First-principles data

Q: What does RPBE on r2SCAN+rVV10 geometries give for a capacitor stack at 0 V (film: wurtzite Al₀.₆₇Sc₀.₃₃N (0001), both electrodes: Zr-terminated ZrB₂ (0001)) (8 cation planes thick, ordered alloy with zigzag chains of the rarer cation, AlB2-type ZrB2 strained to fit the film, abrupt single-domain model) (remark: the same calculation in HSE06 missed its lab check; carriers spilled into the film in r2SCAN+rVV10, so barriers and fields reflect a pinned band edge, not the interface)?
A: The electron barrier height for polarization directed away from the interface is -0.35 eV, the EC − EF at the interface that the polarisation points towards is 1.05 eV, the hole barrier height for polarization directed away from the interface is 3.44 eV and the p-type Schottky barrier with polarisation pointing towards the interface is 2.04 eV.

Task: estimate the LDA on r2SCAN+rVV10 geometries result for a shorted NbN/Hf₀.₅Zr₀.₅O₂/NbN ferroelectric capacitor (Pca21 film, all layers (001)-oriented) (8 cation planes thick, ordered alloy, rock-salt NbN strained to fit the film, abrupt single-domain model, polarization counted from cubic fluorite) (remark: not checked against measurements; the electrode is strained by up to 6.6%; the film became distorted at an interface).
Answer: through-thickness electric field in the film (positive along P, negative against it) -4.0 MV/cm

Q: What does r2SCAN on HSE06 geometries give for cobalt substituting for indium (CoIn) in bixbyite indium sesquioxide (charge +1, spin 1/2, on the In site with 6 O at a mean 2.18 Å, about S6 symmetry, nucleus: In with 6 O at 2.14 to 2.23 Å, 6.35 Å from the atom with the most spin, mean of 6 alike)?
A: The quadrupolar coupling constant CQ of ¹¹⁵In is -98.7 MHz and the N↑ − N↓ in the atom's Voronoi cell is 0.000 electrons.

Task: estimate the HSE06-D3(BJ)//r2SCAN+rVV10 result for the etch step (*O)SiF3 + HCl(g) → *OH + SiClF3(g) (HCl breaking the last Si-O back bond; once the site has reacted with 2 HF) on α-cristobalite SiO₂(101) with 4.9 ≡Si-OH per nm² (one OH per surface Si bearing it) (1.63 nm² cell) (remark: not checked against measurements).
Answer: ΔE_ads before reaction (negative if bound) -0.50 eV, energy of reaction between the separated reactants and the separated products 0.45 eV, ΔE_rxn (separated reactants → separated products, most favourable site found) 0.37 eV, energy of reaction from the isolated reactants to the adsorbed products, without desorption 0.11 eV and ΔE_des of the gaseous product 0.34 eV

Q: What does r2SCAN ΔSCF on r2SCAN+rVV10 geometries give for a surface O atom (bonded to Hf, and to S of the adsorbate; accepting an H bond from O; 0.2 Å above the adsorbate-free surface's top heavy atom) beside reacted SOCl2 (split into ClOS (on Hf and O) and Cl (on Hf)) on hydroxylated monoclinic HfO₂(1̄11) surface (2.3 terminal OH/nm², 2.3 bridging OH/nm²) (coverage 0.76 per nm²) (remark: its lab check passed, but had no case like this; other products may be lower)?
A: The O 1s binding energy (referenced to the vacuum level of the adsorbate-free surface, calibrated to one measured line) is 537.92 eV, the O 1s binding energy shift relative to the substrate peak is 2.72 eV, the initial-state component of the O 1s binding energy shift with respect to the substrate line is 2.07 eV and the core-hole screening contribution to the O 1s BE shift relative to the substrate signal is 0.65 eV.

Task: estimate the r2SCAN+rVV10//rev-vdW-DF2 result for CH2CH(CH2)O adsorbed on Rh(211) (remark: the same calculation in rev-vdW-DF2 missed its lab check; the slab's lower magnetic state isn't used).
Answer: formation energy w.r.t. CH₄(g) + H₂O(g) + H₂(g) 2.89 eV

Q: What does r2SCAN+rVV10 give for Sr-doped tetragonal (P42/nmc) ZrO₂ with Sr on 3.12% of cation sites and compensating vacancies on 1.56% of O sites (clamped to the polar phase's (111) plane at +1% biaxial strain, in its own lowest orientation, one quasi-random Zr31SrO63 cell) (remark: not checked against measurements)?
A: The mean high-frequency relative permittivity is 5.01.

Q: What does optB88-vdW//rev-vdW-DF2 give for MoF* + * → Mo* + F* on Si-terminated Mo₃Si(110), with * a surface site (remark: this method puts whole depositions too far uphill)?
A: The ΔrE for separately adsorbed species is 0.44 eV.

Q: What does optB88-vdW//rev-vdW-DF2 give for the reaction CH3* → CH2* + H* on Si-terminated MnP-type RhSi(011) (axes b < a < c) (remark: not checked against measurements)?
A: The ΔrE for separately adsorbed species is 0.81 eV.

Q: What does transition-state theory on HSE06-D3(BJ)//r2SCAN+rVV10 give for the reaction CH3* + H* → CH4(g) (recombinative desorption) at neighbouring atoms of two dimers in one row (Si-CH3 and Ge-H) on Si(001)-(2×1):H surface, apart from the reacting sites (2.36 nm² cell) (remark: r2SCAN+rVV10 missed its lab check on barriers; a state with two lone dangling bonds may have a lower, spin-polarized form)?
A: The log k (base 10, s⁻¹), 400 °C is -7.2, the log k (base 10, s⁻¹), 600 °C is -2.5, the log k (base 10, s⁻¹), 800 °C is 0.4 and the log k (base 10, s⁻¹), 1000 °C is 2.5.

Task: estimate the HISS result for interstitial oxygen in amorphous indium gallium zinc oxide (In:Ga:Zn = 4:2:3) (at a site where it rests at charge 0 as a peroxide ion, with O bonded to Zn at 1.91 Å, Zn at 2.05 Å, and O bonded to In at 2.13 Å, In at 2.28 Å, In at 2.52 Å) (remark: a learned potential made the glass; not checked against measurements, and a related check on crystals missed; one site in one model).
Answer: transition level ε(0/2-) measured down from the CBM 0.45 eV and transition level ε(0/2-) measured from the VBM 2.57 eV

Q: What does r2SCAN+rVV10 give for rutile TiO2 with 2 Sc for Ti and 1 O vacancy in 8 formula units (lowest arrangement found, (110) film clamped to the lattice of MoO2, space group Cm) (remark: not checked against measurements; for one orientation of the dopants)?
A: The ECoN(Sc) is 5, the maximum atomic displacement of Sc relative to its ideal position is 0.46 Å and the maximum atomic displacement of O relative to its ideal position is 0.22 Å.